We ran r2SCAN with spin-orbit coupling, ΔSCF scaled to measurement on B4 Ba2 O11 Sc2 (space group P1̄) (ion: Pb2+) and found that its energy of Pb²⁺'s A band in absorption is 4.92 eV and its energy of Pb²⁺'s emission is 3.37 eV.